{"formula": "β-Si₃N₄ (0001) facet functionalized with NH₂ at 6.0/nm² and NH at 6.0/nm²", "case": "surface N atom (bonded to 2 H and Si, and to Hf of the adsorbate; donating an H bond to N; 0.2 Å above the adsorbate-free surface's top heavy atom) beside the adsorbed product of the step N-Hf(NMe2)3* + N2H4 → N-Hf(NMe2)2(NHNH2)* + HNMe2 (earlier: Hf(NMe2)4 binds at N-H and loses NMe2 as HNMe2), surface coverage 0.67 nm⁻²", "xc": "r²SCAN on r²SCAN+rVV10 geometries", "remark": "the product may have lower forms", "Bader charge of N (ground state) [e]": -1.67, "Bader charge of N (with the core hole, counting its charge) [e]": -1.46}
{"formula": "α-cristobalite SiO2(101) with 4.9 single silanols per nm²", "case": "N atom (in C12H34HfN4; bonded to H, 2 C and Hf; donating an H bond to O; N-C 1.48 to 1.49 Å, N-Hf 2.41 Å) of reacted Hf(NEtMe)4 (turned into C12H34HfN4 (with H2 from the slab, on O)), coverage 0.61 per nm²", "xc": "r²SCAN on r²SCAN+rVV10 geometries", "remark": "other products may be lower", "Bader charge of N (ground state) [e]": -1.24, "Bader charge of N (with the core hole, counting its charge) [e]": -1.23, "adsorbate's gain of Bader electrons with the core hole (which overstates the charge transfer)": 0.08}